Computed values

adlayer of atomic F on Al/Cu-terminated θ-CuAl₂(101), 1.41 nm² of surface per periodic cell by RPBE//rev-vdW-DF2 (remark: not checked against measurements; the surface itself rearranges; at best metastable in rev-vdW-DF2; may be far too high, as forms that rebuild the surface were set aside) → mean reaction energy per adsorbate for forming the adlayer from F₂(g), at 12.8 nm⁻² -3.89 eV